SrPbNiWO6 (space group F-43m)
functional: SCAN
remark: doubtful: the cell and its end members may not have kept one structure
ΔH_mix relative to Pb2NiWO6 (Fm-3m) and Sr2NiWO6 (Fm-3m): -1.289 meV/atom